- As_Ga point defect near the Al2O3/As-terminated GaAs(001) heterointerface, in GaAs, 5.2 Å off interface 2, lower face (001) of GaAs terminated by As against Al2O3, bonded to 4 As: HISS (remark: one site in one model; the same calculation in HSE06 missed its lab check) spacing of the (q/q−1) and (q+1/q) charge transition levels, U_eff = ε(q/q−1) − ε(q+1/q), at q = +1 0.35 eV
- GaN (gallium nitride), Fe on the Ga site paired with a native N interstitial (Fe_Ga–N_i), charge +2, spin 2, about C1 symmetry, nucleus: Ga with 4 N at 1.93 to 1.96 Å, 3.18 Å from the atom with the most spin: PBEsol on HSE06 geometries (remark: may be spin-contaminated) CQ(⁶⁹Ga) -7.97 MHz, spin-up minus spin-down electron count in the atom's Voronoi cell 0.010 electrons
- rutile (titanium dioxide), Zn on the Ti site (Zn_Ti), total magnetic moment 1 μB for q = -1 and 0 μB for q = -2: HSE (remark: one charge is never the lowest (negative U); depends on the cell's size; such energies were too low in their lab check) vertical optical emission energy, conduction band to defect, charge -1 before capture 1.61 eV
- an O vacancy with added S near the interface of amorphous HfO2 on amorphous SiO2, 0.3 Å into the amorphous HfO2 from interface 1: HSE (remark: one site in one model; the passivant doesn't stay bonded at the defect; includes a wider rearrangement of the stack; an unsure charge correction; this method missed its lab check) defect level (+6/0) above EV of a-HfO2 1.65 eV
- one Cs atom on free-standing monolayer 1H-WSe2 with two neighbouring Se vacancies in the upper face: rev-vdW-DF2 on r2SCAN+rVV10 geometries (remark: not checked against measurements) activation energy for passing through the sheet from above, starting from the landing site 9.75 eV, ΔE‡ for upward passage through the sheet, relative to the landing site on the lower face 9.28 eV
- gas-phase proton-transfer reaction W(NH2)3Cl2 + NH3 → W(NH2)4Cl + HCl: ωB97M-V//ωB97X-D3(BJ) κ_Eck at 100 °C for the highest-lying TS 1, κ_Eck at 200 °C for the highest-lying TS 1, κ_Eck at 300 °C for the highest-lying TS 1, κ_Eck at 400 °C for the highest-lying TS 1
- amorphous InGaZnO4 surface carrying 6.9 × 10¹⁴ OH/cm², band of the Zr-Cl stretch of Cl bonded to Zr (one mode per cell) at the reacting site after the step O-ZrCl3* + H2O → O-ZrCl2(OH)* + HCl (earlier: ZrCl4 binds at O-H and loses Cl as HCl), 1.2 nm² surface cell: GGA-PBEsol (remark: such values missed their lab check in r2SCAN+rVV10; one small patch, and a learned potential made the glass; other bonds also changed, which the equation doesn't show; the product may have lower forms) harmonic vibrational frequency 396 cm⁻¹
- ordered AlSb0.5As0.5 (space group P-4m2), Hf on the Al site (Hf_Al), chemically ordered alloy: r2SCAN+rVV10 with HSE06 band edges + a polaron self-interaction correction (remark: such peaks were too low in GaN; this method missed its lab check on levels) PL peak position for radiative hole capture by the 0 charge state 1.00 eV
- N2O* → NO* + N* on Ru(0001) precovered with 4.9 C2H5/nm², supercell area of 1.02 nm²: RPBE//rev-vdW-DF2 (remark: the layer has a lower arrangement that the search missed; the layer rearranges into a higher form than its reference, and a lower one may exist; the search may have missed a lower arrangement of the layer; any barrier to entering the layer is left out) transition-state energy referenced to the vapor-phase reactant 0.27 eV
- SiH3SiH2SiH2 on nickel-terminated δ-Ni2Si(100) (axes b < a < c) with a pre-existing CO coverage of 5.7 per nm², supercell area of 1.05 nm²: rev-vdW-DF2 (remark: this method missed its lab check on clean surfaces; the layer rearranges into a higher form than its reference, and a lower one may exist; an adsorbate has partly split) adsorption energy difference from the bare surface (positive if weaker) 2.25 eV
- Pca2₁ Hf0.5Zr0.5O2 with Sr on 3.12% and Ta on 6.25% of the cation sites, no applied stress, one SQS realization with cell contents Zr15Hf14Ta2SrO64: r2SCAN+rVV10 cell volume per cation 33.66 Å^3, mean polar displacement of the anions from their fluorite sites 0.288 Å
- amorphous Ta2O5 with 4.7 OH per nm², Zr atom (in C9H24N3Zr; bonded to 3 N, and to 2 O of the surface) of the adsorbed product of the step O-H* + Zr(NEtMe)4 → O-Zr(NEtMe)3* + HNEtMe, coverage 0.79 per nm²: HSE06 ΔSCF on r2SCAN+rVV10 geometries (remark: not checked against measurements; one small patch, and a learned potential made the glass; the surface is metastable, as it has a lower form; the product may have lower forms; less sure for a transition metal in a compound) core-level Zr 3d5/2 binding-energy shift (relative to Zr bonded to 4 N in gaseous Zr(NEtMe)4) 0.18 eV
- hydroxylated α-cristobalite SiO2(101) with 4.9 single silanols per nm², reaction O-Fe(C5H5)* + H2O + H2O → O-Fe(OH)* + CpH + H2O (co-reactant's ligand exchange; following O-H* + FeCp2 → O-Fe(C5H5)* + CpH; the grafted Fe is bonded to one O and one OH of the surface), 1.63 nm² supercell: transition-state theory on r2SCAN+rVV10 (remark: this method missed its lab check on barriers; the products lie above the transition state) log10 k (s⁻¹) for barrier crossing from the adsorbed state, 100 °C -2.0, log10 k (s⁻¹) for barrier crossing from the adsorbed state, 200 °C 1.0, log10 k (s⁻¹) for barrier crossing from the adsorbed state, 300 °C 2.9, log10 k (s⁻¹) for barrier crossing from the adsorbed state, 400 °C 4.3
- SiH2SiH2* → 2 SiH2* on the Si-terminated HfSi(210) surface (b < c < a): rev-vdW-DF2 (remark: not checked against measurements) energy change of the surface reaction, each species adsorbed on its own 0.24 eV
- IrSi (space group Pnma), Li on Si's site: optB86b-vdW on r2SCAN geometries (remark: not checked against measurements) Li impurity formation energy, referenced to bulk Li and bulk Si 1.86 eV
- baddeleyite (zirconia), C on the O site paired with Mg on the Zr site (C_O–Mg_Zr), charge 0, spin 1, on the O site with 3 Zr at a mean 2.09 Å, about C1 symmetry, nucleus: Zr with 6 O at 2.11 to 2.20 Å and 1 C at 2.36 Å, 2.36 Å from the atom with the most spin: r2SCAN on HSE06 geometries quadrupolar coupling constant of ⁹¹Zr -43.0 MHz, spin-up minus spin-down electron count in the atom's Voronoi cell 0.095 electrons
- monoclinic gallium oxide, Sr on the Ga site (Sr_Ga), charge +2, spin 3/2, on the Ga site with 6 O at a mean 2.00 Å, about Cs symmetry, nucleus: Ga with 4 O at 1.81 to 1.87 Å, 3.89 Å from the atom with the most spin, mean of 2 alike: HSE (remark: a lower, rearranged state exists; a state with opposed spins is lower; the ground state is unsure; the sign means little, as η is near 1) CQ(⁶⁹Ga) -31.0 MHz, EFG asymmetry (Vxx − Vyy)/Vzz 0.93
- Mo(211) without adsorbates, recoil ejection of Mo from the surface, θ = 0° kick along the outward normal to Mo, anchored by 12 Mo-Mo bonds, 1.05 Å below the highest atom, 0.97 nm² cell, 0 K: r2SCAN molecular dynamics (remark: this method missed its lab check on differences between elements' cohesive energies) recoil ejection threshold 8.89 eV, ratio of threshold recoil energy to frozen-atom removal energy 1.07
- unmodified TiC (100) surface, ordered monolayer of the thiol C12H26S (R-SH → RS* + ½ H2, R = dodecyl), 2-molecule cell, 4.29 molecules/nm²: r2SCAN+rVV10 on rev-vdW-DF2 geometries (remark: this kind of calculation missed its lab check; such changes were mostly too negative) change in work function after coating (Δφ) -0.80 eV
- substitutional Nb replacing one Si atom in the outermost plane of the Si-terminated MnP-type RhSi(011) surface, lattice constants ordered b < a < c: rev-vdW-DF2 (remark: this method missed its lab check on pure metals) formation energy of substitutional Nb on the Si site (referenced to the elemental solids) 1.98 eV
- bare W(110) facet, reaction ZnEt* → Zn* + Et* (further dissociation; following ZnEt2 → ZnEt* + Et*; the grafted Zn is bonded to three W of the surface), 1.13 nm² supercell: r2SCAN+rVV10 (remark: not checked against measurements) reaction energy ΔE -0.01 eV, ΔEr (product at best site found) -0.65 eV
- adsorbate-free hexagonal La2O3(0001), etch step COF2(g) → COF (on 1 La and 1 O) + F (on 3 La), with the surface's La-O formed (COF2 breaking its C-F bond), cell area 1.20 nm²: r2SCAN+rVV10 (remark: not checked against measurements) E_rxn (product minus isolated reactants) -2.67 eV
- HfB2 (hafnium diboride) (space group P6/mmm), F bound to the Hf vacancy, F adjacent to 6 B and 2 Hf, including the cost of creating the Hf vacancy, relative to gas-phase F2 and pure hafnium: RPBE on rescaled r2SCAN geometries (remark: not checked against measurements) solution energy without ZPE correction 4.84 eV, heat of solution with the ZPE correction calculated in r2SCAN 4.87 eV
- the reaction Al(MeCp)I* → Al(MeCp)* + I* on Al-terminated D023-ZrAl3(110): RPBE//rev-vdW-DF2 (remark: this method puts whole depositions too far uphill) energy change of the surface reaction, each species adsorbed on its own -0.40 eV